When Ta6NbPd (Cmmm) is calculated with r²SCAN, the L* is 84, the CIELAB a* is 0.00, the colour coordinate b* is 7 and the chroma in the CIE L*a*b* colour space is 7.
When Al3NbNi4 (R-3m, no. 166) is calculated with r²SCAN, the L* is 75, the CIELAB a* is 1, the colour coordinate b* is 0.00 and the chroma in the CIE L*a*b* colour space is 1.
When HfZrCu2Si4 (P4mm) is calculated with r²SCAN, the L* is 77, the CIELAB a* is 1, the colour coordinate b* is 2 and the chroma in the CIE L*a*b* colour space is 2.
We ran r²SCAN on CaYZn3 (Cmcm, no. 63) and found that its L* is 86, its CIELAB a* is -2, its colour coordinate b* is 13 and its chroma in the CIE L*a*b* colour space is 13.
We ran r2SCAN+rVV10 on Ba2Bi4Ga (I4/mmm, no. 139) and found that its L* is 84, its CIELAB a* is 1, its colour coordinate b* is 2 and its chroma in the CIE L*a*b* colour space is 2.
We ran r²SCAN on InPd2Pt5 (Pbam, no. 55) and found that its L* is 86, its CIELAB a* is 0.00, its colour coordinate b* is 4 and its chroma in the CIE L*a*b* colour space is 4.
We ran r²SCAN on Ga3RuY3 (C2/m, no. 12) and found that its L* is 76, its CIELAB a* is -1, its colour coordinate b* is 6 and its chroma in the CIE L*a*b* colour space is 6.
When GaI5Y4 (C2/m, no. 12) is calculated with r2SCAN+rVV10, the L* is 55, the CIELAB a* is 7, the colour coordinate b* is 3 and the chroma in the CIE L*a*b* colour space is 8.
We ran r²SCAN on BaPd4Sn2 (I4/mcm, no. 140) and found that its L* is 74, its CIELAB a* is 5, its colour coordinate b* is 12 and its chroma in the CIE L*a*b* colour space is 13.
When CoGa2Sc6 (P-62m, no. 189) is calculated with r²SCAN, the L* is 74, the CIELAB a* is 2, the colour coordinate b* is 3 and the chroma in the CIE L*a*b* colour space is 4.
When LaPd4Sc (Cmcm, no. 63) is calculated with r²SCAN, the L* is 78, the CIELAB a* is -2, the colour coordinate b* is -1 and the chroma in the CIE L*a*b* colour space is 2.
When BaRhSn5 (P4/mmm, no. 123) is calculated with r²SCAN, the L* is 83, the CIELAB a* is -1, the colour coordinate b* is 1 and the chroma in the CIE L*a*b* colour space is 2.
When Cu4Er3Ge4 (Immm, no. 71) is calculated with r²SCAN, the L* is 73, the CIELAB a* is 4, the colour coordinate b* is -1 and the chroma in the CIE L*a*b* colour space is 4.
When AgAuSb4 (P21/c, no. 14) is calculated with r2SCAN+rVV10, the L* is 84, the CIELAB a* is 1, the colour coordinate b* is -2 and the chroma in the CIE L*a*b* colour space is 2.
When Au5Ca2Zn5 (Pmmm, no. 47) is calculated with r²SCAN, the L* is 88, the CIELAB a* is 0.00, the colour coordinate b* is 9 and the chroma in the CIE L*a*b* colour space is 9.
We ran r2SCAN+rVV10 on La4Sb3Te (I4/mmm, no. 139) and found that its L* is 66, its CIELAB a* is -1, its colour coordinate b* is 0.00 and its chroma in the CIE L*a*b* colour space is 1.